| Crystal | Space group | Case | Theory | Result |
|---|---|---|---|---|
| CuO | P42/m | temperature: 300 | r2SCAN+U | share of the heat-carrying phonons' scattering that is by four-phonon collisions at 300 K by the Boltzmann equation in r2SCAN+U 4.1 %; free path beyond which half of the heat is carried at 300 K by the Boltzmann equation in r2SCAN+U 108.1 nm; rise in the lattice thermal conductivity in r2SCAN+U at 300 K with one isotope of each element 2.6 % |
| Mg₃VO₄ | I4/mmm, #139 | temperature: 300 | r2SCAN+U | share of the heat-carrying phonons' scattering that is by four-phonon collisions at 300 K by the Boltzmann equation in r2SCAN+U 6.9 %; free path beyond which half of the heat is carried at 300 K by the Boltzmann equation in r2SCAN+U 92.3 nm |
| CuCdPt₂O₆ | Cmmm, #65 | temperature: 300 | r2SCAN+U | share of the heat-carrying phonons' scattering that is by four-phonon collisions at 300 K by the Boltzmann equation in r2SCAN+U 6.2 %; free path beyond which half of the heat is carried at 300 K by the Boltzmann equation in r2SCAN+U 130.6 nm |
| Mg₄VO₅ | I4/m, #87 | temperature: 300, grain: 20 | r2SCAN+U | share of the heat-carrying phonons' scattering that is by four-phonon collisions at 300 K by the Boltzmann equation in r2SCAN+U 6.0 %; free path beyond which half of the heat is carried at 300 K by the Boltzmann equation in r2SCAN+U 71.6 nm |